The nickel-gallium pair (Ni_{i}–Ga_{Si}) in c-Si (charge 0, spin 1/2, about Cs symmetry, nucleus: Si with 4 Si at 2.36 Å, 5.88 Å from the atom with the most spin, mean of 2 alike) was studied in HSE, where its N↑ − N↓ in the atom's Voronoi cell equals 0.014 electrons, its s-orbital spin population in the atom's PAW sphere equals 0.001 electrons, its atomic p spin population ρp (PAW sphere) equals 0.005 electrons and its d-orbital spin population in the atom's PAW sphere equals 0.001 electrons.
The vacancy-titanium pair (Vac_{O}–Ti_{Hf}) in ferroelectric orthorhombic HfO2 (charge -2, spin 1, on the O site with 4 Hf at a mean 2.18 Å, about C1 symmetry, nucleus: Hf with 6 O at 2.06 to 2.32 Å, 3.32 Å from the atom with the most spin) was studied in r2SCAN on HSE06 geometries (remark: the electron may be partly the host's own), where its N↑ − N↓ in the atom's Voronoi cell equals 0.041 electrons.
Within HSE, the vacancy-lanthanum pair (Vac_{O}–La_{Hf}) in HfZrO4 (space group Pc, #7) (polar orthorhombic phase, Hf and Zr in alternate (001) planes, charge -2, spin 1/2, on the O site with 2 Hf and 1 Zr at a mean 2.11 Å, about C1 symmetry, nucleus: Hf with 6 O at 2.06 to 2.27 Å, 3.36 Å from the atom with the most spin) is found to have a N↑ − N↓ in the atom's Voronoi cell of 0.096 electrons, an atomic p spin population ρp (PAW sphere) of 0.001 electrons and a d-orbital spin population in the atom's PAW sphere of 0.066 electrons.
Within r2SCAN on HSE06 geometries, vanadium (V, which isn't a vacancy) on Si's site next to interstitial F in 4H-SiC (space group P63mc) (4H polytype, charge +1, spin 1/2, on the quasi-cubic site of Si, about C1 symmetry, nucleus: Si with 4 C at 1.82 to 1.97 Å and 1 V at 2.57 Å, 2.57 Å from the atom with the most spin) is found to have a N↑ − N↓ in the atom's Voronoi cell of 0.016 electrons.